{"formula": "Pt5Y", "sg": "Cm", "case": "at the lattice parameters of PuPt5", "xc": "PBEsol+SOC", "average DOS within approximately ±0.4 eV of the Fermi level [states/eV per atom]": 0.853}
{"formula": "Ni5Fe3Mn2", "sg": "P4/mmm", "xc": "r2SCAN meta-GGA", "remark": "doubtful: it relaxed to a cell whose proportions differ from the given one's by over 8%", "average volume per atom [Å³/atom]": 12}
{"formula": "GaHgCsF6", "sg": "P312", "xc": "r2SCAN meta-GGA", "average volume per atom [Å³/atom]": 20}
{"formula": "CdGeAs2", "sg": "I-42d", "case": "on the lattice of CdGeP2", "xc": "r2SCAN meta-GGA", "elastic constant C33 [GPa]": 117.8, "elastic constant C44 [GPa]": 40.57, "Poisson's ratio from the Hill-averaged bulk and shear moduli": 0.370, "isotropic aggregate VP [km s⁻¹]": 4.810, "polycrystalline shear wave velocity [km s⁻¹]": 2.186, "elastic Debye temperature θD [K]": 260.0, "experiment": "unstrained CdGeAs2 (I-42d): C33 = 86.6 GPa (single crystal), Poisson's ratio = 0.32, longitudinal speed of sound = 3.78 km/s, Debye temperature = 253 K (single crystal); unstrained CdGeAs2 (chalcopyrite, I-42d): C44 = 42.1 GPa (single crystal, 290 K, ultrasonic wave velocity)"}
{"formula": "Al2Ba3Ge2", "sg": "Immm", "xc": "OFR2", "calculated energy gap [eV]": 0.0}
{"formula": "Cu4IrNb", "sg": "F-43m", "xc": "DFT-LDA", "average DOS within approximately ±0.2 eV of the Fermi level [states/eV per atom]": 0.222, "Voigt–Reuss–Hill shear modulus [GPa]": 111.6, "E_VRH [GPa]": 292.6, "elastic constant C11 [GPa]": 422.9, "elastic constant C12 [GPa]": 175.8, "elastic constant C44 [GPa]": 104.3}
{"formula": "PbPd6Sb", "sg": "P4/mmm", "xc": "PET-OMAD-S (machine-learned potential)", "Voigt–Reuss–Hill shear modulus [GPa]": 52.41, "E_VRH [GPa]": 140.7, "elastic constant C11 [GPa]": 221.7, "elastic constant C12 [GPa]": 106.8, "elastic constant C13 [GPa]": 118.0, "elastic constant C33 [GPa]": 208.6}
{"formula": "Al5N3PAs", "sg": "Imm2", "case": "+1% equibiaxial strain in (010), other strain components zero", "xc": "r2SCAN meta-GGA", "remark": "doubtful: the gap is so narrow that the bands may be crossed or inverted", "calculated energy gap [eV]": 0.0}